VSn3S7Se (space group P3m1), (0001) in-plane biaxial strain of +2% by r2SCAN meta-GGA -> average DOS within approximately ±0.4 eV of the Fermi level 0.262 states/eV per atom, electron spin polarization in an energy window around EF 78.82 %, maximum atom-resolved spin moment 1.505 μB